Relaxed structures from a DFT study of these cases:
- Cu on Ga's site with added H near the interface of amorphous SiO2 on amorphous InGaZnO4
- Cu on Ga's site near the interface of amorphous SiO2 on amorphous InGaZnO4

They can include metastable forms and reference structures, such as a clean host or a free molecule. Learned potentials proposed many of the starting structures, and made any amorphous part.

A periodic cell (CuGa19In20O150Si35Zn20, charge -1, net moment 1 μB), relaxed in r2SCAN:
245
Lattice="11 0 0 0 11 0 0 0 26.3236" pbc="T T T"
Si 9.316 10.065 0.098
O 4.764 10.294 0.052
O 7.623 9.957 0.161
O 9.755 0.544 0.404
O 6.722 1.881 0.393
O 1.549 7.473 0.523
Zn 8.837 2.137 0.638
O 4.643 3.744 0.572
Zn 0.456 5.773 0.602
Ga 6.289 0.148 0.74
O 2.177 2.5 0.737
O 2.118 10.438 0.815
In 5.413 5.787 0.949
O 9.55 6.019 0.994
O 6.66 7.453 1.155
O 10.001 9.034 1.174
In 8.652 7.56 1.927
Ga 0.931 8.706 1.928
Zn 2.996 3.876 2.006
In 1.924 1.001 2.218
O 9.031 3.218 2.205
O 1.066 4.723 2.196
O 6.086 10.761 2.497
O 4.314 5.383 2.688
Zn 4.654 9.36 2.736
O 2.722 8.445 2.837
Ga 10.685 3.604 2.869
O 10.954 7.467 3.089
O 0.76 10.239 3.144
O 6.008 2.815 3.156
O 0.436 1.994 3.299
O 3.541 10.917 3.326
O 3.145 2.524 3.459
Zn 7.875 2.479 3.539
O 8.171 8.531 3.688
Ga 5.573 4.481 3.795
Zn 3.672 6.975 3.753
O 7.031 5.604 3.917
Zn 0.795 5.9 3.936
Zn 7.425 10.273 3.898
In 5.064 1.184 4.037
Ga 2.272 9.839 4.164
O 8.578 0.798 4.266
O 5.152 8.181 4.255
O 10.361 4.529 4.487
In 10.672 0.6 4.67
In 9.964 8.166 4.815
O 2.435 6.114 4.931
Zn 6.84 7.377 4.892
Ga 2.609 2.208 5.209
O 6.154 10.834 5.284
O 1.797 0.555 5.401
In 8.386 4.925 5.427
O 7.323 3.097 5.543
O 4.793 4.552 5.457
O 2.707 8.998 5.705
O 10.617 9.825 5.763
O 4.306 1.878 5.95
O 8.597 6.953 5.866
Zn 5.034 9.275 5.993
O 0.218 6.98 6.092
O 10.166 1.868 6.302
O 1.906 3.564 6.274
Zn 10.922 3.665 6.3
Ga 3.194 4.982 6.301
In 7.985 1.223 6.408
Ga 1.918 7.525 6.513
Ga 5.66 3.466 6.754
O 6.214 7.888 6.941
O 9.516 4.741 7.241
In 2.08 10.493 7.269
O 3.072 6.41 7.433
O 8.201 10.438 7.447
Ga 10.047 6.584 7.525
O 6.203 1.806 7.637
O 6.678 4.862 7.598
O 4.273 10.129 7.599
Ga 4.591 0.936 7.733
Zn 10.091 9.809 7.653
O 4.058 3.935 7.92
Ga 7.545 8.763 7.869
O 1.568 8.617 8.144
O 2.832 1.281 8.27
Zn 10.46 1.683 8.332
Zn 5.6 6.536 8.343
O 9.26 8.097 8.28
O 0.387 0.005 8.418
O 8.562 2.147 8.457
Ga 2.478 3.064 8.509
Ga 8.018 3.988 8.613
O 0.645 3.243 8.796
O 0.401 6.114 8.761
In 2.252 6.995 9.401
Ga 6.942 1.39 9.492
O 4.348 7.621 9.481
O 6.89 9.004 9.593
O 5.149 0.652 9.713
Ga 10.765 4.653 9.684
In 4.819 9.566 9.81
O 6.708 3.22 9.897
Zn 4.948 4.111 9.936
O 8.965 4.895 9.875
Zn 0.977 9.702 9.983
O 3.247 3.079 10.294
O 6.021 5.815 10.374
O 3.275 5.653 10.645
O 2.878 10.14 10.727
O 10.328 10.377 10.745
In 8.477 9.449 10.866
O 7.781 0.676 10.994
In 3.172 1.143 10.955
O 1.366 8.07 11.095
Cu 7.726 6.06 11.182
O 0.515 4.997 11.339
Ga 4.67 6.694 11.326
O 9.778 2.608 11.377
Zn 2.322 4.254 11.548
O 9.038 7.376 11.614
Ga 10.531 0.951 11.722
In 7.76 2.922 11.776
O 1.26 1.616 11.887
O 4.729 8.48 12.03
O 5.716 2.543 12.299
In 0.09 6.934 12.308
Zn 10.572 3.885 12.635
O 7.511 4.819 12.641
In 2.654 8.943 12.731
O 7.512 9.423 12.723
O 3.592 1.17 13.035
O 4.485 5.731 13.094
Zn 7.844 0.321 13.177
O 9.887 0.086 13.287
O 2.116 6.895 13.418
Si 5.114 1.581 13.491
O 2.372 4.177 13.484
Zn 8.479 7.89 13.515
Ga 5.745 9.219 13.501
O 5.902 0.152 13.578
O 10.206 5.539 13.652
O 10.377 8.432 13.677
O 1.33 10.233 13.729
In 1.841 1.992 13.941
O 8.178 2.141 13.89
In 5.92 4.285 13.912
Si 3.031 5.636 13.904
O 10.813 2.678 14.134
Si 10.778 9.945 14.076
O 6.631 7.819 14.439
O 4.047 9.243 14.486
O 5.116 2.559 14.755
Si 9.384 2.548 14.911
Si 9.704 5.457 15.18
O 8.618 6.66 15.435
O 9.012 4.031 15.481
O 3.346 5.665 15.497
O 6.275 5.366 15.574
Si 6.969 6.776 15.645
O 10.312 10.1 15.636
O 2.105 2.031 15.92
O 10.98 5.644 16.146
Si 4.019 9.712 16.054
O 9.583 1.572 16.182
O 5.335 10.625 16.258
O 2.702 10.527 16.496
Si 9.435 0.024 16.618
O 7.848 10.707 16.571
Si 3.552 5.13 17.011
Si 2.45 1.029 17.1
O 4.376 3.763 17.058
O 6.627 7.44 17.082
O 4.184 8.477 17.075
Si 6.459 0.19 17.25
O 6.294 1.798 17.383
O 2.06 4.932 17.647
Si 0.54 5.482 17.634
Si 4.943 2.539 17.914
Si 5.213 7.521 17.871
O 3.767 1.431 17.978
O 4.401 6.134 17.97
O 9.945 10.767 18.128
O 1.252 1.007 18.189
O 0.521 6.971 18.287
O 10.564 4.519 18.509
O 6.335 10.575 18.752
Si 10.917 0.709 19.01
O 10.046 2.043 19.314
O 5.652 8.096 19.336
O 5.33 3.088 19.402
O 2.551 8.09 19.619
Si 1.105 7.36 19.725
Si 10.322 3.552 19.777
Si 5.784 9.619 19.915
O 0.306 0.002 20.406
O 3.102 4.006 20.439
O 4.265 9.963 20.387
O 0.107 8.372 20.499
O 1.299 6.013 20.588
O 0.638 3.493 20.706
Si 4.686 3.839 20.657
O 9.097 4.095 20.717
O 5.252 5.348 20.863
Si 3.277 8.795 20.893
Si 1.754 4.562 21.103
Si 0.563 9.706 21.314
O 6.667 9.768 21.258
O 4.015 7.628 21.761
O 2.115 9.52 21.752
O 4.951 2.995 22.013
Si 5 6.386 22.075
Si 8.807 3.937 22.3
O 6.466 6.942 22.422
O 7.527 2.994 22.547
O 1.916 4.703 22.699
O 10.751 9.853 22.68
O 8.88 8.017 22.846
Si 6.689 10.338 22.792
O 6.021 0.811 22.891
Si 6.082 2.41 23
O 10.143 3.397 23.029
O 8.516 5.382 23.042
O 8.266 10.575 23.129
Si 7.834 6.861 23.233
O 4.374 5.538 23.337
Si 9.392 9.463 23.412
O 6.025 9.328 23.841
Si 2.919 5.046 23.904
O 5.755 2.883 24.518
Si 10.568 3.419 24.599
O 2.367 6.339 24.727
O 0.742 2.337 24.836
O 2.968 3.685 24.795
O 7.563 6.911 24.84
O 9.696 9.399 24.988
O 2.999 0.914 25.125
O 2.839 9.074 25.087
O 10.908 4.916 25.177
Si 2.253 2.357 25.445
O 9.139 3.154 25.359
In 8.703 5.254 25.643
Si 2.754 7.563 25.721
In 6.174 8.444 25.657
Si 3.162 10.468 25.903
Si 5.942 3.201 26.094
O 4.305 7.263 26.205
O 6.877 4.537 26.313

A periodic cell (CuGa19In20O150Si35Zn20), relaxed in r2SCAN:
245
Lattice="11 0 0 0 11 0 0 0 26.3236" pbc="T T T"
O 6.878 4.56 0
Si 9.321 10.095 0.105
O 4.747 10.306 0.075
O 7.628 9.983 0.173
O 9.762 0.567 0.448
O 6.722 1.911 0.4
O 1.551 7.484 0.519
Zn 8.844 2.17 0.623
O 4.638 3.771 0.567
Zn 0.456 5.791 0.597
Ga 6.286 0.175 0.724
O 2.155 2.525 0.722
O 2.089 10.444 0.803
In 5.415 5.814 0.943
O 9.553 6.039 1
O 6.663 7.48 1.161
O 10.011 9.047 1.166
In 8.655 7.586 1.926
Ga 0.92 8.735 1.904
Zn 3.008 3.896 1.975
In 1.885 1.02 2.189
O 9.062 3.252 2.199
O 1.075 4.756 2.215
O 6.069 10.818 2.487
O 4.319 5.421 2.694
Zn 4.622 9.409 2.675
O 2.697 8.472 2.831
Ga 10.701 3.638 2.891
O 10.957 7.49 3.098
O 0.73 10.271 3.133
O 6.025 2.879 3.174
O 3.508 10.951 3.299
O 0.467 2.042 3.35
O 3.156 2.559 3.435
Zn 7.878 2.517 3.501
Zn 3.669 7.017 3.737
O 8.196 8.599 3.682
Ga 5.586 4.544 3.802
O 7.05 5.659 3.916
Zn 0.811 5.93 3.933
Zn 7.41 10.329 3.876
In 5.028 1.24 3.985
Ga 2.247 9.868 4.147
O 5.147 8.243 4.201
O 8.571 0.858 4.259
O 10.376 4.551 4.529
In 10.654 0.629 4.678
Zn 6.855 7.45 4.832
In 9.991 8.206 4.818
O 2.442 6.158 4.962
Ga 2.562 2.232 5.162
O 6.139 10.925 5.255
O 1.775 0.575 5.384
In 8.426 4.991 5.413
O 4.811 4.618 5.474
O 7.312 3.198 5.603
O 2.697 9.028 5.691
O 10.694 9.845 5.778
O 4.265 1.919 5.909
O 8.612 7.012 5.858
Zn 5.029 9.361 5.915
O 0.249 7.022 6.135
O 10.126 1.871 6.34
O 1.867 3.586 6.253
Ga 3.179 4.97 6.282
In 7.945 1.279 6.385
Zn 10.868 3.672 6.386
Ga 1.972 7.536 6.518
Ga 5.674 3.52 6.752
O 6.208 7.964 6.838
In 1.996 10.485 7.239
O 9.46 4.827 7.319
O 8.197 10.439 7.313
O 3.234 6.445 7.417
Ga 4.514 0.963 7.64
O 6.139 1.833 7.614
Ga 10.086 6.637 7.557
Zn 10.043 9.842 7.626
O 4.264 10.139 7.564
O 6.548 4.937 7.738
Ga 7.536 8.781 7.827
O 3.979 3.904 7.896
Zn 5.371 6.603 8.014
O 2.753 1.255 8.184
O 1.671 8.592 8.185
O 9.253 8.128 8.293
Zn 10.344 1.657 8.382
Ga 2.386 3.016 8.447
O 8.473 2.25 8.47
O 0.33 10.985 8.466
O 0.562 3.236 8.725
Ga 7.964 4.109 8.729
O 0.495 6.109 8.764
Ga 6.82 1.465 9.416
In 2.386 6.951 9.428
O 4.493 7.562 9.515
O 6.867 9.179 9.503
O 5.033 0.713 9.681
Ga 10.802 4.664 9.672
In 4.79 9.591 9.711
Zn 4.822 4.068 9.822
O 6.594 3.305 9.95
O 9.028 4.836 10.032
Zn 0.956 9.631 9.974
O 3.114 3.023 10.245
O 3.605 5.532 10.612
O 2.867 10.097 10.701
O 7.683 0.676 10.848
O 6.537 6.327 10.811
O 10.336 10.297 10.841
In 8.391 9.545 10.851
In 3.161 1.103 10.954
O 1.445 7.984 11.084
O 0.604 4.968 11.334
O 9.769 2.478 11.431
Ga 4.871 6.708 11.435
Zn 2.425 4.27 11.553
O 9.071 7.449 11.574
Cu 8.044 5.936 11.697
Ga 10.578 0.861 11.806
In 7.727 2.652 11.783
O 1.278 1.567 11.95
O 4.728 8.502 12.069
In 0.167 6.905 12.329
O 5.69 2.445 12.373
Zn 10.616 3.806 12.57
O 7.465 4.559 12.633
In 2.701 8.939 12.736
O 7.545 9.463 12.771
O 3.589 1.022 13.046
O 4.534 5.717 13.153
O 9.921 0.029 13.395
O 2.146 6.857 13.421
Si 5.081 1.471 13.545
O 2.442 4.151 13.486
Zn 8.515 7.947 13.534
Ga 5.747 9.181 13.537
Zn 7.904 0.204 13.602
O 10.114 5.502 13.566
O 5.929 0.093 13.701
O 10.415 8.363 13.716
O 1.361 10.156 13.767
Si 3.069 5.618 13.938
In 1.888 1.976 13.975
O 8.203 2.084 13.973
In 5.845 4.16 13.958
O 10.852 2.686 14.13
Si 10.826 9.873 14.149
O 6.668 7.755 14.398
O 4.066 9.187 14.533
O 5.009 2.461 14.8
Si 9.448 2.531 14.941
Si 9.725 5.435 15.152
O 8.645 6.632 15.434
O 9.055 4.01 15.494
O 6.338 5.289 15.539
O 3.373 5.649 15.525
Si 6.993 6.717 15.623
O 10.343 10.016 15.704
O 2.084 1.999 15.954
O 0.035 5.634 16.072
Si 4.031 9.671 16.096
O 9.694 1.536 16.188
O 5.353 10.574 16.304
O 2.716 10.501 16.51
O 7.873 10.746 16.494
Si 9.475 0.001 16.646
Si 3.561 5.107 17.044
O 6.622 7.393 17.042
Si 2.448 0.994 17.13
O 4.377 3.735 17.065
O 4.186 8.438 17.116
Si 6.489 0.175 17.256
O 6.293 1.777 17.391
O 2.06 4.927 17.65
Si 0.544 5.491 17.596
Si 4.942 2.515 17.935
Si 5.239 7.485 17.885
O 3.765 1.408 18
O 4.431 6.096 17.997
O 1.246 0.947 18.209
O 0.526 6.985 18.236
O 9.911 10.763 18.175
O 10.547 4.542 18.459
O 6.439 10.541 18.748
Si 10.9 0.717 19.038
O 10.048 2.073 19.282
O 5.724 8.069 19.328
O 5.33 3.077 19.413
O 2.562 8.091 19.572
Si 10.322 3.584 19.746
Si 1.108 7.38 19.679
Si 5.836 9.598 19.905
O 4.302 9.946 20.314
O 3.116 4.051 20.431
O 0.121 8.41 20.445
O 0.263 0.043 20.453
O 1.286 6.038 20.553
O 0.648 3.523 20.66
Si 4.694 3.85 20.663
O 9.105 4.125 20.695
Si 3.295 8.801 20.839
O 5.291 5.348 20.864
Si 1.754 4.594 21.08
Si 0.576 9.718 21.303
O 6.68 9.766 21.266
O 4.023 7.633 21.715
O 2.143 9.547 21.692
O 4.94 3.003 22.02
Si 5.008 6.398 22.061
Si 8.809 3.966 22.278
O 6.46 6.973 22.434
O 7.525 3.028 22.524
O 1.902 4.735 22.679
O 10.798 9.811 22.695
Si 6.723 10.362 22.789
O 6.05 0.832 22.883
O 8.882 8.037 22.857
Si 6.09 2.433 22.994
O 10.144 3.425 23.01
O 8.518 5.407 23.027
O 8.306 10.602 23.097
Si 7.835 6.881 23.233
O 4.364 5.554 23.316
Si 9.415 9.479 23.409
Si 2.912 5.061 23.884
O 6.062 9.369 23.858
O 5.767 2.904 24.515
Si 10.562 3.437 24.582
O 2.369 6.348 24.724
O 0.731 2.348 24.819
O 2.96 3.695 24.772
O 7.567 6.923 24.843
O 9.699 9.445 24.991
O 2.991 0.927 25.127
O 2.839 9.085 25.08
O 10.904 4.927 25.179
O 9.129 3.171 25.338
Si 2.241 2.373 25.427
In 8.707 5.273 25.644
Si 2.755 7.575 25.713
In 6.188 8.459 25.656
Si 3.15 10.479 25.898
Si 5.943 3.227 26.09
O 4.309 7.285 26.202

A periodic cell (CuGa19In20O150Si35Zn20), relaxed in r2SCAN:
245
Lattice="11 0 0 0 11 0 0 0 26.3236" pbc="T T T"
Si 9.318 10.081 0.106
O 4.749 10.287 0.074
O 7.625 9.967 0.172
O 9.76 0.553 0.448
O 6.721 1.891 0.401
O 1.549 7.473 0.514
Zn 8.832 2.148 0.628
O 4.643 3.751 0.58
Zn 0.455 5.779 0.587
Ga 6.284 0.156 0.729
O 2.166 2.501 0.732
O 2.094 10.426 0.809
In 5.41 5.797 0.935
O 9.549 6.019 0.993
O 6.65 7.468 1.154
O 10.006 9.036 1.169
In 8.644 7.569 1.904
Ga 0.922 8.721 1.898
Zn 3 3.879 1.98
In 1.898 1.004 2.197
O 9.039 3.229 2.201
O 1.069 4.733 2.195
O 6.064 10.789 2.492
O 4.301 5.406 2.68
Zn 4.623 9.381 2.679
O 2.708 8.456 2.824
Ga 10.69 3.616 2.862
O 10.961 7.476 3.083
O 0.737 10.248 3.139
O 6.007 2.841 3.158
O 0.454 2.019 3.325
O 3.517 10.931 3.314
O 3.148 2.536 3.445
Zn 7.864 2.491 3.513
Zn 3.667 6.995 3.738
O 8.174 8.557 3.667
Ga 5.558 4.506 3.779
O 7.016 5.63 3.897
Zn 0.805 5.911 3.908
Zn 7.413 10.295 3.861
In 5.036 1.211 4.007
Ga 2.255 9.844 4.144
O 5.14 8.224 4.225
O 8.565 0.822 4.253
O 10.363 4.541 4.486
In 10.652 0.606 4.654
Zn 6.842 7.418 4.837
In 9.972 8.176 4.795
O 2.426 6.142 4.945
Ga 2.562 2.211 5.174
O 6.165 10.892 5.273
O 1.764 0.556 5.397
O 4.773 4.568 5.443
In 8.396 4.948 5.369
O 7.305 3.138 5.566
O 2.679 9.017 5.695
O 8.596 6.969 5.839
O 10.564 9.844 5.77
O 4.258 1.884 5.93
Zn 5.034 9.339 5.936
O 0.229 7.007 6.104
O 1.861 3.57 6.248
O 10.137 1.855 6.306
Zn 10.874 3.658 6.304
Ga 3.162 4.96 6.276
In 7.947 1.223 6.38
Ga 1.946 7.522 6.501
Ga 5.644 3.484 6.727
O 6.197 7.945 6.876
O 9.463 4.768 7.239
In 2.02 10.486 7.254
O 3.201 6.437 7.402
Ga 10.042 6.596 7.506
O 8.134 10.468 7.519
O 6.145 1.82 7.607
O 6.559 4.91 7.638
Zn 10.022 9.824 7.64
O 4.251 10.126 7.574
Ga 4.528 0.945 7.682
O 3.993 3.93 7.902
Ga 7.517 8.744 7.883
Zn 5.315 6.562 8.017
O 1.617 8.591 8.159
O 2.775 1.263 8.255
Zn 10.402 1.671 8.329
O 9.239 8.094 8.27
O 8.511 2.205 8.421
O 0.337 10.974 8.444
Ga 2.428 3.045 8.504
Ga 7.968 4.052 8.593
O 0.427 6.093 8.729
O 0.595 3.231 8.785
Ga 6.868 1.45 9.397
In 2.267 6.974 9.413
O 4.411 7.557 9.495
O 6.865 8.997 9.611
O 5.095 0.654 9.684
Ga 10.747 4.662 9.673
In 4.781 9.553 9.741
O 6.666 3.254 9.896
Zn 4.908 4.15 9.89
O 8.941 4.916 9.877
Zn 0.936 9.669 9.985
O 3.223 3.059 10.277
O 3.323 5.62 10.642
O 6.074 5.74 10.601
O 2.864 10.108 10.716
In 8.35 9.736 10.828
O 10.306 10.377 10.805
O 7.693 0.754 10.902
In 3.181 1.117 10.929
O 1.361 8.038 11.097
O 0.529 4.967 11.324
Cu 7.715 5.989 11.277
O 9.777 2.574 11.398
Ga 4.683 6.686 11.381
Zn 2.332 4.226 11.549
Ga 10.571 0.947 11.783
In 7.75 2.826 11.754
O 9.032 7.1 11.768
O 1.288 1.608 11.908
O 4.736 8.474 12.037
O 5.736 2.557 12.358
In 0.149 6.877 12.36
Zn 10.581 3.859 12.633
O 7.573 4.779 12.658
In 2.668 8.948 12.729
O 7.566 9.441 12.731
O 3.622 1.12 13.012
O 4.498 5.718 13.131
O 9.898 0.084 13.346
O 2.144 6.883 13.423
Zn 7.898 0.264 13.501
Si 5.121 1.546 13.511
O 2.393 4.163 13.485
Zn 8.507 7.881 13.519
Ga 5.755 9.197 13.502
O 5.941 0.134 13.604
O 10.399 8.426 13.644
O 10.285 5.481 13.697
O 1.345 10.226 13.735
O 8.198 2.154 13.934
In 5.893 4.236 13.926
Si 3.043 5.618 13.932
In 1.886 1.983 13.958
O 10.841 2.651 14.128
Si 10.803 9.921 14.101
O 6.661 7.803 14.418
O 4.066 9.236 14.486
O 5.082 2.511 14.782
Si 9.434 2.547 14.942
Si 9.751 5.446 15.214
O 8.648 6.646 15.417
O 9.069 4.018 15.531
O 6.324 5.335 15.542
O 3.35 5.644 15.52
Si 6.999 6.755 15.629
O 10.326 10.048 15.658
O 2.117 2.019 15.934
Si 4.04 9.699 16.06
O 9.645 1.543 16.185
O 0.016 5.672 16.176
O 5.358 10.61 16.258
O 2.723 10.516 16.491
O 7.867 10.726 16.521
Si 9.464 0.001 16.635
Si 3.561 5.116 17.04
Si 2.463 1.011 17.113
O 4.387 3.75 17.067
O 6.643 7.414 17.059
O 4.208 8.459 17.071
Si 6.481 0.185 17.247
O 6.305 1.79 17.386
O 2.074 4.931 17.681
Si 0.558 5.494 17.67
Si 4.954 2.528 17.93
Si 5.24 7.507 17.872
O 3.78 1.417 17.989
O 4.429 6.121 17.978
O 1.256 0.972 18.188
O 9.941 10.752 18.151
O 0.538 6.984 18.313
O 10.568 4.528 18.518
O 6.39 10.555 18.739
Si 10.922 0.703 19.024
O 10.058 2.045 19.301
O 5.694 8.087 19.326
O 5.343 3.082 19.412
O 2.573 8.09 19.632
Si 10.327 3.552 19.782
Si 1.126 7.367 19.752
Si 5.82 9.61 19.909
O 0.308 0.013 20.425
O 3.111 4.005 20.429
O 4.299 9.959 20.363
O 0.134 8.382 20.527
O 1.313 6.013 20.604
O 0.645 3.491 20.705
Si 4.692 3.841 20.663
O 9.1 4.092 20.717
O 5.258 5.35 20.867
Si 3.305 8.807 20.895
Si 1.765 4.555 21.104
Si 0.59 9.72 21.333
O 6.693 9.766 21.256
O 4.04 7.643 21.767
O 2.15 9.549 21.75
O 4.947 3 22.021
Si 5.014 6.391 22.08
Si 8.811 3.945 22.3
O 6.481 6.945 22.427
O 7.523 3.017 22.555
O 1.931 4.685 22.7
O 10.784 9.86 22.704
Si 6.712 10.349 22.786
O 6.037 0.818 22.88
O 8.896 8.032 22.855
Si 6.084 2.417 23.002
O 10.146 3.398 23.024
O 8.537 5.394 23.046
O 8.289 10.592 23.119
Si 7.851 6.872 23.234
O 4.384 5.544 23.342
Si 9.411 9.479 23.415
O 6.044 9.347 23.842
Si 2.93 5.042 23.902
O 5.75 2.877 24.523
Si 10.57 3.418 24.593
O 2.367 6.332 24.723
O 0.743 2.333 24.829
O 2.976 3.683 24.8
O 7.575 6.921 24.843
O 9.7 9.429 24.995
O 2.997 0.911 25.132
O 2.836 9.072 25.078
O 10.909 4.913 25.177
Si 2.252 2.356 25.437
O 9.138 3.154 25.351
In 8.706 5.255 25.634
In 6.18 8.447 25.646
Si 2.753 7.561 25.709
Si 3.151 10.461 25.9
Si 5.94 3.207 26.094
O 4.305 7.27 26.196
O 6.874 4.545 26.309

A periodic cell (CuGa19In20O150Si35Zn20, charge +1, net moment 1 μB), relaxed in r2SCAN:
245
Lattice="11 0 0 0 11 0 0 0 26.3236" pbc="T T T"
O 6.87 4.563 0.001
Si 9.311 10.109 0.102
O 4.727 10.308 0.114
O 7.617 9.988 0.183
O 6.715 1.917 0.426
O 9.753 0.579 0.452
O 1.551 7.499 0.522
Zn 8.841 2.18 0.614
O 4.635 3.778 0.587
Zn 0.456 5.811 0.557
Ga 6.276 0.179 0.734
O 2.16 2.531 0.74
O 2.07 10.435 0.839
In 5.4 5.822 0.923
O 9.553 6.064 0.979
O 6.63 7.501 1.162
O 10.005 9.073 1.176
In 8.629 7.601 1.885
Ga 0.926 8.772 1.879
Zn 3.022 3.903 1.98
In 1.919 1.042 2.207
O 9.073 3.309 2.162
O 1.094 4.783 2.184
O 6.07 10.823 2.507
O 4.324 5.447 2.699
Zn 4.641 9.411 2.678
Ga 10.717 3.669 2.849
O 2.735 8.49 2.827
O 10.983 7.537 3.094
O 6.005 2.893 3.178
O 0.733 10.266 3.192
O 0.472 2.068 3.316
O 3.531 10.968 3.344
Zn 7.871 2.583 3.44
O 3.159 2.565 3.46
Zn 3.688 7.032 3.749
O 8.162 8.566 3.664
Ga 5.582 4.564 3.8
Zn 7.476 10.341 3.817
O 7.039 5.685 3.944
Zn 0.848 5.972 3.856
In 5.068 1.24 4.027
Ga 2.281 9.857 4.141
O 8.57 0.922 4.168
O 5.147 8.275 4.269
O 10.4 4.609 4.485
In 10.653 0.66 4.626
In 9.976 8.253 4.779
Zn 6.864 7.465 4.868
O 2.429 6.187 4.96
Ga 2.568 2.217 5.182
O 6.269 10.935 5.29
O 1.721 0.584 5.441
In 8.443 4.992 5.393
O 4.794 4.6 5.468
O 7.341 3.214 5.565
O 2.647 9.07 5.72
O 10.091 10.011 5.779
O 4.245 1.849 5.942
O 8.647 7.001 5.89
Zn 5.094 9.387 5.947
O 0.226 7.177 6.137
In 7.975 1.254 6.28
O 10.148 1.943 6.258
O 1.903 3.59 6.274
Zn 10.917 3.737 6.271
Ga 3.178 4.997 6.281
Ga 1.965 7.561 6.517
Ga 5.696 3.553 6.746
O 6.255 8.011 6.925
O 9.524 4.831 7.31
In 2.108 10.546 7.292
O 3.145 6.443 7.433
O 6.206 1.89 7.545
Ga 9.997 6.732 7.486
O 4.299 10.158 7.568
Ga 4.62 0.971 7.704
O 6.624 4.949 7.687
Zn 9.966 9.991 7.706
O 7.958 10.729 7.846
O 4.071 3.959 7.933
Ga 7.481 8.887 7.978
Zn 5.452 6.573 8.123
O 1.665 8.674 8.209
Zn 10.515 1.772 8.258
O 9.221 8.256 8.302
O 0.379 0.057 8.418
O 2.876 1.292 8.365
O 8.636 2.259 8.401
Ga 2.518 3.093 8.529
Ga 7.995 4.03 8.62
O 0.681 3.319 8.794
O 0.362 6.262 8.768
Ga 7.116 1.261 9.191
In 2.288 7.025 9.413
O 4.442 7.548 9.492
O 5.297 0.599 9.646
Ga 10.783 4.756 9.601
O 6.886 8.912 9.728
In 4.83 9.54 9.797
O 6.775 3.103 9.872
O 8.947 4.957 9.916
Zn 5.042 4.011 9.952
Zn 0.979 9.661 9.953
O 3.295 3.086 10.328
O 6.058 5.66 10.61
O 3.21 5.693 10.703
O 2.913 10.114 10.703
O 10.32 10.303 10.757
O 7.809 0.583 10.858
In 3.171 1.123 10.918
In 8.525 9.292 10.931
O 1.364 8.062 11.133
Cu 7.833 5.832 11.22
O 0.461 4.916 11.319
O 9.685 2.407 11.377
Ga 4.673 6.63 11.369
Zn 2.307 4.235 11.552
O 9.015 7.23 11.65
Ga 10.579 0.832 11.792
In 7.659 2.646 11.783
O 1.261 1.583 11.876
O 4.732 8.419 12.039
O 5.65 2.444 12.3
In 0.178 6.848 12.365
Zn 10.465 3.802 12.555
O 7.577 4.604 12.63
In 2.679 8.916 12.745
O 7.58 9.368 12.805
O 3.563 1.04 13.021
O 4.49 5.647 13.126
O 9.894 10.988 13.342
O 2.135 6.841 13.437
Si 5.072 1.456 13.494
O 2.365 4.128 13.488
Ga 5.741 9.116 13.512
O 5.914 0.058 13.556
Zn 7.893 0.133 13.643
O 10.207 5.452 13.636
Zn 8.503 7.79 13.591
O 10.387 8.347 13.67
O 1.331 10.162 13.739
In 1.855 1.977 13.944
In 5.869 4.166 13.915
Si 3.036 5.574 13.938
O 8.157 2.039 13.953
O 10.783 2.615 14.041
Si 10.801 9.847 14.124
O 6.611 7.682 14.4
O 4.058 9.177 14.493
O 5.071 2.44 14.751
Si 9.409 2.488 14.917
Si 9.734 5.391 15.182
O 8.623 6.588 15.398
O 9.047 3.964 15.487
O 6.335 5.226 15.544
O 3.355 5.611 15.519
Si 6.966 6.665 15.634
O 10.306 9.983 15.672
O 2.068 1.98 15.919
O 0.005 5.616 16.133
Si 4.03 9.664 16.064
O 9.691 1.499 16.154
O 5.348 10.584 16.232
O 2.709 10.483 16.474
O 7.853 10.736 16.458
Si 9.457 10.97 16.631
Si 3.542 5.082 17.045
Si 2.43 0.975 17.1
O 4.364 3.713 17.056
O 6.622 7.34 17.053
O 4.213 8.436 17.083
Si 6.467 0.163 17.227
O 6.275 1.762 17.385
Si 0.534 5.469 17.645
O 2.048 4.899 17.663
Si 4.923 2.496 17.935
Si 5.229 7.467 17.883
O 3.745 1.386 17.973
O 4.405 6.088 17.983
O 1.218 0.922 18.166
O 9.89 10.739 18.157
O 0.518 6.966 18.27
O 10.536 4.517 18.495
O 6.405 10.505 18.705
Si 10.888 0.689 19.022
O 10.039 2.042 19.283
O 5.705 8.053 19.325
O 5.303 3.053 19.416
O 2.551 8.075 19.591
Si 1.101 7.358 19.713
Si 10.306 3.549 19.771
Si 5.817 9.586 19.892
O 4.287 9.938 20.308
O 0.269 0.01 20.426
O 3.094 4.013 20.438
O 0.113 8.38 20.485
O 1.283 6.008 20.573
O 0.628 3.49 20.688
Si 4.674 3.833 20.668
O 9.082 4.091 20.709
O 5.258 5.338 20.859
Si 3.286 8.795 20.851
Si 1.739 4.561 21.097
O 6.669 9.773 21.247
Si 0.57 9.706 21.313
O 4.022 7.634 21.728
O 2.136 9.541 21.708
O 4.931 3.002 22.031
Si 4.997 6.389 22.061
Si 8.796 3.953 22.294
O 6.458 6.954 22.423
O 7.512 3.022 22.557
O 1.896 4.707 22.696
O 10.782 9.83 22.697
Si 6.703 10.358 22.777
O 6.029 0.826 22.885
O 8.876 8.033 22.861
Si 6.074 2.424 23.008
O 10.14 3.413 23.014
O 8.517 5.399 23.043
O 8.283 10.595 23.099
Si 7.828 6.875 23.23
O 4.357 5.554 23.326
Si 9.401 9.48 23.408
O 6.034 9.363 23.842
Si 2.906 5.058 23.892
O 5.745 2.884 24.535
Si 10.558 3.436 24.582
O 2.352 6.349 24.725
O 0.726 2.35 24.84
O 2.958 3.702 24.797
O 7.551 6.925 24.842
O 9.684 9.45 24.993
O 2.822 9.098 25.092
O 2.976 0.926 25.16
O 10.898 4.93 25.172
O 9.121 3.177 25.334
Si 2.236 2.379 25.443
In 8.699 5.274 25.631
In 6.175 8.463 25.639
Si 2.747 7.579 25.705
Si 3.133 10.478 25.923
Si 5.934 3.227 26.101
O 4.301 7.289 26.184
